We ran r2SCAN on Fe₀.₅Ni₀.₃₃P₀.₁₇ glass (remark: a learned potential made the glass) and found that its harmonic cV at 100 K is 0.251 J/g·K, its harmonic cV at 150 K is 0.341 J/g·K, its harmonic cV at 200 K is 0.389 J/g·K, its harmonic cV at 250 K is 0.416 J/g·K, its harmonic cV at room temperature is 0.432 J/g·K and its harmonic cV at 400 K is 0.449 J/g·K. We ran r2SCAN on Co₀.₆₃B₀.₁₉Fe₀.₁₃Cr₀.₀₅ glass (remark: a learned potential made the glass) and found that its harmonic cV at 100 K is 0.228 J/g·K, its harmonic cV at 150 K is 0.323 J/g·K, its harmonic cV at 200 K is 0.380 J/g·K, its harmonic cV at 250 K is 0.416 J/g·K, its harmonic cV at room temperature is 0.439 J/g·K and its harmonic cV at 400 K is 0.466 J/g·K. When amorphous Ni55Hf25Zr20 is calculated with r2SCAN (remark: a learned potential made the glass), the harmonic cV at 100 K is 0.179 J/g·K, the harmonic cV at 150 K is 0.218 J/g·K, the harmonic cV at 200 K is 0.235 J/g·K, the harmonic cV at 250 K is 0.244 J/g·K, the harmonic cV at room temperature is 0.250 J/g·K and the harmonic cV at 400 K is 0.255 J/g·K. When amorphous La67Hf25Ta8 oxide is calculated with r2SCAN+rVV10 (remark: a learned potential made the glass), the harmonic cV at 500 K is 0.347 J/g·K and the harmonic cV at 600 K is 0.356 J/g·K.